1. reaction C2H4* + O* → CH2CH* + OH* on the Mo(321) surface: optB88-vdW//rev-vdW-DF2 (remark: not checked against measurements) ΔEr (each adsorbed species calculated separately) 0.29 eV
2. amorphous Al2O3 with 7.2 OH groups/nm², surface O atom (bonded to 2 H and Al; 0.1 Å below the adsorbate-free surface's top heavy atom) beside intact adsorbed MoF6, θ = 0.90 nm⁻²: HSE06 ΔSCF on r2SCAN+rVV10 geometries (remark: its lab check passed, but had no case like this; one small patch, and a learned potential made the glass; the surface is metastable, as it has a lower form; includes a rearrangement of the slab; at best metastable, as a reacted form is lower; a bond of the surface opens) O 1s core-electron binding energy (CEBE) from the adsorbate-free substrate's vacuum level on a scale anchored to one measured line 540.56 eV, O 1s relative binding energy (substrate line set to zero) 4.57 eV
3. Ta in #229, single Ta vacancy at the (1/2)a⟨111⟩ screw dislocation, b = 1/2⟨111⟩, line direction ⟨111⟩, defect spacing of 8.5 Å along the line: DFT (PBEsol) (remark: the same calculation in r2SCAN missed its lab check) Eb to the dislocation, positive if attractive 0.56 eV
4. the gas-phase dissociative electron attachment e⁻ + SiH3(hmds) → SiH3 + hmds⁻, hmds: bis(trimethylsilyl)amido: B2GP-PLYP-D3(BJ)//ωB97X-D3(BJ) (remark: not checked against measurements) Eth (thermochemical, 0 K) 2.01 eV
5. a-InZnO (In:Zn = 1:1), In atom (bonded to 5 O; 3.23 Å from the defect) at an O vacancy holding two H (charge +2; as one H on metal and a hydroxyl; the missing O was bonded to 2 In and 1 Zn; nearest metals Zn at 1.9 Å, In at 2.0 Å, In at 2.3 Å, In at 3.2 Å and In at 3.4 Å): DFT (r2SCAN) (remark: not checked against measurements; a learned potential made the glass; without the cell's charged background, about 0.2 eV higher per unit of positive charge; with the core hole its sign may differ) initial-state In 1s core-level binding energy shift relative to the In average in the defect-free film 0.32 eV, initial-state ΔBE(In 1s) vs. the same atom without the defect 0.20 eV
6. CH3NCH_ad → CH3NC_ad + H_ad on Al-terminated γ-TiAl (110): harmonic transition-state theory on optB88-vdW//rev-vdW-DF2 (remark: the same calculation in rev-vdW-DF2 missed its lab check on barriers) base-10 logarithm of the forward reaction rate constant in s⁻¹ at 200 °C 11.5, base-10 logarithm of the forward reaction rate constant in s⁻¹ at 300 °C 11.9, base-10 logarithm of the forward reaction rate constant in s⁻¹ at 400 °C 12.1, log10(k_rev/s⁻¹) at 300 °C, per site at unit coverages 7.4
7. bare Cu(111) surface, reaction [C2H5S]* + Ru(tmm)(CO)3 → [C2H5S]Ru(tmm)(CO)2* + CO (Ru(tmm)(CO)3 = tricarbonyl(trimethylenemethane)ruthenium) at a full inhibitor layer of ethanethiol (bound by EtSH → C2H5S* + ½ H2; 6.1 per nm²), less one molecule per cell,, supercell area 1.48 nm², p_gas = 10 Pa: transition-state theory on optB88-vdW//r2SCAN+rVV10 (remark: not checked against measurements; from a constrained structure, not a true saddle; with estimated vibrations) log10 of net reaction events per site per second at 150 °C, disregarding competing reactions -16.5, log10 of net reaction events per site per second at 250 °C, disregarding competing reactions -13.5, log10 of net reaction events per site per second at 350 °C, disregarding competing reactions -11.4
8. a-In–Ga–Zn–O with cation ratio In:Ga:Zn = 1:1:2, O atom (bonded to 3 In and 1 Zn; 2.23 Å from the defect) at an O vacancy holding two H (charge 0; as two H on metals; the missing O was bonded to 3 In and 1 Zn; nearest metals In at 2.1 Å, Zn at 2.3 Å, In at 2.5 Å, In at 2.6 Å and Zn at 3.4 Å): LAK on r2SCAN geometries (remark: such values missed their lab check; a learned potential made the glass; includes a lasting rearrangement of the glass) C_Q (e²qQ/h) of ¹⁷O 2.35 MHz
9. S interstitial solute at the 70° (10 -6 -4 1)/(8 -6 -2 -9) asymmetric GB in hcp-Ru, MLFF-screened site, rank 1 out of 76 counting from the most stable, areal solute concentration 0.99 atoms/nm²: PBEsol + Landauer transport (remark: the same calculation in r2SCAN missed its lab check on pure metals' clean boundaries) excess specific resistance relative to the clean boundary 0.032 fΩ m², area-specific resistance 0.795 fΩ m², mean probability of electron backscattering into the (10 -6 -4 1) grain for incidence from that grain 52.6 %, mean probability of electron backscattering into the (8 -6 -2 -9) grain for incidence from that grain 58.4 %, specific Landauer conductance (per unit area) 0.6985 ×10¹⁵ S/m²
10. amorphous organosilicate dielectric (SiCOH) averaging 0.33 methyl groups per silicon atom (simulated as Si30C10O55H30), one NH3 molecule, diffusion bottleneck in a single cell, Si13O13 ring, centred 1.11 Å from the closest atom of the pristine glass, closest contact H···H at 2.08 Å: r2SCAN+rVV10 (remark: the glass is a bond-switching model; a lower path may be missing; the top is approximate, as no saddle converged) jump length across the barrier 2.5 Å, maximum net host-atom displacement Δr_max for the jump 1.9 Å, Em of that single hop from its higher-energy site (coarser settings) 0.01 eV, ETS − E(deeper site) for that single hop at coarser settings 0.55 eV
11. a-Si3N4 slab terminated by NH2 (4.3 nm⁻²) and NH (4.3 nm⁻²), MoO2Cl2 adsorbed on a full inhibitor layer of butylamine (bound by BuNH2 → C4H11N*; 1.7 per nm²), simulation cell cross-section 1.16 nm²: r2SCAN+rVV10 (remark: one patch of a glass that a learned potential made; the slab has a lower form) d(O_ads–H_surf), shortest 2.27 Å, nearest-neighbor distance from the molecule's O to inhibitor H 2.04 Å, d(Mo_ads–N_surf), shortest 2.22 Å, z-position of the precursor Mo relative to the top heavy atom of the undisturbed layer -0.8 Å, Bader net charge of the adsorbate -0.27 e
12. phosphorus-doped 2H-MoSe2 (P63/mmc) at a doping level of 6.7×10²⁰ atoms/cm³ (2.08% Se-site substitution), neutral dopants periodically arranged in the layered bulk, cell fixed to the undoped r2SCAN+rVV10 one, spin-orbit interaction omitted: LAK on r2SCAN+rVV10 geometries (remark: not checked against measurements) Fermi velocity relative to that of the undoped band, corrected for supercell zone folding 0.96, Fermi-surface spectral weight of the unfolded band 73 %, projection of the band onto P atoms at the Fermi surface 5.9 %, projected weight of the undoped band on the atom to be replaced, at the Fermi surface 0.5 %